Calculated properties

M-type LuTaO4 (space group C2/c) by hybrid DFT (HSE06) → mean distance from Lu to its 8 nearest neighbours 2.329 Å
damiaoite (PtIn₂), uniaxial [110] strain of +2.25% by hybrid DFT (HSE06) → density of states within about 0.2 eV of the Fermi level 0.333 states/eV per atom, mean Fermi velocity 13.03 10⁵ m/s, energy relative to the unstrained cell 4.076 meV/atom, uniaxial stress, positive in tension 2.578 GPa
BaAg2Sn2 (space group I4/mmm) by DFT (r2SCAN) (remark: without LO-TO splitting) → top optical phonon 148 cm⁻¹
Hf₂SnS₄Te₂ (space group Cm, no. 8) by r2SCAN-L → density of states within about 0.4 eV of the Fermi level 0.197 states/eV per atom
LaLuCu₂O₂Se₂ (space group P4mm, no. 99) by r2SCAN+D4 → hole mass (harmonic mean over directions) 0.618 m_e
Ti2MoGa (space group P4/mmm) by DFT (r2SCAN) → density 6.896 g/cm³, mean distance to the nearest neighbour 2.723 Å, lattice constant a 3.248 Å, lattice constant c 5.967 Å, mean distance from the Ga site to its 14 nearest neighbours 2.937 Å
Nb9Fe2Ru (space group C2/m) by DFT-PBEsol → density of states within about 0.4 eV of the Fermi level 0.801 states/eV per atom, shear modulus (Hill average) 78.22 GPa, Young's modulus (Hill average) 208.8 GPa, highest zone-centre vibration of the computed cell 272.0 cm⁻¹, energy of mixing from Nb3Ru and Nb3Fe in the P4/mmm structure 1.304 meV/atom, Poisson's ratio (Hill average) 0.335
MgHg₂Zn₂S₅ (space group R3m, no. 160) by DFT-PBEsol → bulk modulus 65 GPa